DFT results

formula, case, functional, remark, result
N_O defect in amorphous InGaZnO4, "charge -1, as a nitride ion, with N bonded to Ga at 1.96 Å, In at 2.08 Å, In at 2.12 Å, In at 2.22 Å", DFT-r2SCAN, a learned potential made the glass, highest harmonic vibrational frequency of the defect atoms (host fixed) 694 cm-1; net charge on that N (Bader partitioning) -1.54 e
"N-doped amorphous In-Ga-O (one N_O, In:Ga = 3:1)", "charge -1, as a nitride ion, with N bonded to In at 2.06 Å, In at 2.09 Å, In at 2.11 Å", DFT-r2SCAN, a learned potential made the glass; in a larger cell the conduction band may take its electrons, highest harmonic vibrational frequency of the defect atoms (host fixed) 662 cm-1; net charge on that N (Bader partitioning) -1.45 e
one added water molecule (whole or as two hydroxyls) in amorphous Ga-Zn oxide (Ga:Zn = 1:1), "charge 0, as two hydroxyls, with O bonded to Zn at 1.93 Å, Zn at 2.00 Å, Zn at 2.10 Å, and O bonded to Zn at 1.90 Å", DFT-r2SCAN, a learned potential made the glass, highest harmonic vibrational frequency of the defect atoms (host fixed) 3779 cm-1; average Bader charge of those O atoms -1.27 e
F on O's site in amorphous In-Zn oxide (In:Zn = 1:5), "charge -1, as a fluoride ion, with two electrons trapped near it, with F bonded to Zn at 1.95 Å, Zn at 2.10 Å, In at 2.16 Å", DFT-r2SCAN, a learned potential made the glass; in a larger cell the conduction band may take its electrons, highest harmonic vibrational frequency of the defect atoms (host fixed) 442 cm-1; net charge on that F (Bader partitioning) -0.81 e
F on O's site in amorphous In-Ga-Zn oxide (In:Ga:Zn = 1:1:2), "charge -1, as a fluoride ion, with two electrons trapped near it, with F bonded to Zn at 1.96 Å, In at 2.19 Å", DFT-r2SCAN, a learned potential made the glass; in a larger cell the conduction band may take its electrons, highest harmonic vibrational frequency of the defect atoms (host fixed) 366 cm-1; net charge on that F (Bader partitioning) -0.78 e
"Cl-doped amorphous Ga-Zn-O (one Cl_O, Ga:Zn = 1:2)", "charge +1, as a chloride ion, with Cl bonded to Zn at 2.23 Å, Zn at 2.30 Å", DFT-r2SCAN, a learned potential made the glass, highest harmonic vibrational frequency of the defect atoms (host fixed) 272 cm-1; net charge on that Cl (Bader partitioning) -0.62 e
O interstitial in amorphous Ga-Zn-O (Ga:Zn = 1:5), "charge -2, as an oxide ion, with O bonded to Zn at 1.94 Å, Zn at 1.97 Å, Zn at 1.97 Å, Zn at 1.98 Å", DFT-r2SCAN, a learned potential made the glass, highest harmonic vibrational frequency of the defect atoms (host fixed) 558 cm-1; net charge on that O (Bader partitioning) -1.28 e
a-In-Ga-Zn-O (In:Ga:Zn = 1:3:2) containing an F_i defect, "charge -1, as a fluoride ion, with F bonded to Zn at 2.03 Å, Ga at 2.03 Å", DFT-r2SCAN, a learned potential made the glass, highest harmonic vibrational frequency of the defect atoms (host fixed) 346 cm-1; net charge on that F (Bader partitioning) -0.81 e
O interstitial in amorphous In-Zn-O (In:Zn = 1:3), "charge -2, as an oxide ion, with O bonded to Zn at 2.01 Å, In at 2.12 Å, In at 2.14 Å, Zn at 2.46 Å", DFT-r2SCAN, a learned potential made the glass, highest harmonic vibrational frequency of the defect atoms (host fixed) 530 cm-1; net charge on that O (Bader partitioning) -1.29 e
Cl_O defect in a-In-Ga-Zn-O with a cation ratio of In:Ga:Zn = 3:2:1, "charge +1, as a chloride ion, with Cl bonded to In at 2.45 Å, Ga at 2.61 Å, In at 2.64 Å", DFT-r2SCAN, a learned potential made the glass, highest harmonic vibrational frequency of the defect atoms (host fixed) 312 cm-1; net charge on that Cl (Bader partitioning) -0.68 e
F_O defect in a-In-Ga-Zn-O with a cation ratio of In:Ga:Zn = 10:1:1, "charge -1, as a fluoride ion, with two electrons trapped near it, with F bonded to In at 2.21 Å, In at 2.32 Å, In at 2.35 Å", DFT-r2SCAN, a learned potential made the glass; in a larger cell the conduction band may take its electrons, highest harmonic vibrational frequency of the defect atoms (host fixed) 325 cm-1; net charge on that F (Bader partitioning) -0.80 e
F_O defect in a-In-Ga-Zn-O with a cation ratio of In:Ga:Zn = 1:4:1, "charge +1, as a fluoride ion, with F bonded to Ga at 1.83 Å", DFT-r2SCAN, a learned potential made the glass, highest harmonic vibrational frequency of the defect atoms (host fixed) 474 cm-1; net charge on that F (Bader partitioning) -0.79 e